DFT results

## monoclinic P2W
DFT-r2SCAN results
average nearest-neighbor distance at the 8-coordinate W site: 2.530 angstrom